Within r²SCAN, zinc diffusion via vacancies in TiSi₂ [No. 63] (on the Si site, paired with a V_Si, axes a < c < b) is found to have a Bader charge of Zn (at the transition state) of -0.11 e, a magnetic moment of Zn (at the transition state) of 0 μB, a relaxation volume (at the transition state) of -3.5 Å³, a shortest Zn-Si distance (at the transition state) of 2.47 Å and a shortest Zn-Ti distance (at the transition state) of 2.71 Å. Within r2SCAN on r2SCAN+rVV10 geometries, a Zn atom (in C2H5Zn; bonded to C, and to 3 O of the surface) of the adsorbed product of the step O-H* + ZnEt2 → O-ZnEt* + C2H6 on hydroxylated hexagonal La₂O₃(0001) (10.0 OH/nm²) (at a coverage of 0.83/nm²) (remark: one of several forms of this termination; the surface is metastable, as it has a lower form; the product may have lower forms; a little less sure, as it converged slowly) is found to have a Bader charge of Zn (with the core hole, counting its charge) of 1.65 e and an adsorbate's gain of Bader electrons with the core hole (which overstates the charge transfer) of 0.23. an Zn atom inserted into amorphous Pd₈₀Si₂₀ (relaxation started from the biggest holes in the network, averaged over sites) was studied in r²SCAN (remark: a learned potential made the glass), where its Bader charge of Zn (at rest) equals 0.53 e, its Bader volume of Zn (at rest) equals 10.7 Å³, its magnetic moment of Zn (at rest) equals 0 μB and its distance from Zn to its nearest atom (at rest) equals 2.42 Å.